amorphous SiO2 with 4.1 OH per nm², band of the antisymmetric C-H stretch of CH3 bonded to Si (4 modes per cell) at the reacting site after the step O-H* + SiMe3Cl → O-SiMe2Cl* + CH4, 1.5 nm² cell by rev-vdW-DF2 (remark: one small patch, and a learned potential made the glass; the product may have lower forms) -> average bond length for the stretching mode 1.102 Å
pristine Si(100) in the p(2×2) asymmetric-dimer structure, band of the C-H stretch of CH2 bonded to C and N (the higher in wavenumber of 2 such; 2 modes per cell) at the reacting site after the step Hf(NEtMe)4 → Hf(NEtMe)3* + NEtMe*, 1.2 nm² per periodic cell by rev-vdW-DF2 (remark: the product may have lower forms) -> average bond length for the stretching mode 1.106 Å